formula, symmetry, theory, result
Ir2InGa2, No. 139, r2SCAN meta-GGA, imaginary part of the interband dielectric function at 0.5 eV 14; imaginary part of the interband dielectric function at 0.75 eV 22; imaginary part of the interband dielectric function at 1 eV 28; imaginary part of the interband dielectric function at 1.25 eV 36; imaginary part of the interband dielectric function at 1.5 eV 30; imaginary part of the interband dielectric function at 2 eV 17
CaYRhAg, No. 99, r2SCAN meta-GGA, imaginary part of the interband dielectric function at 3 eV 6.7; imaginary part of the interband dielectric function at 5 eV 7.3
Zr2Co2Ga, No. 71, r2SCAN meta-GGA, imaginary part of the interband dielectric function at 0.5 eV 53; imaginary part of the interband dielectric function at 0.75 eV 44; imaginary part of the interband dielectric function at 1 eV 38; imaginary part of the interband dielectric function at 1.25 eV 33; imaginary part of the interband dielectric function at 1.5 eV 29; imaginary part of the interband dielectric function at 2 eV 20
ScPdAu, No. 63, r2SCAN meta-GGA, imaginary part of the interband dielectric function at 3 eV 13; imaginary part of the interband dielectric function at 5 eV 7.5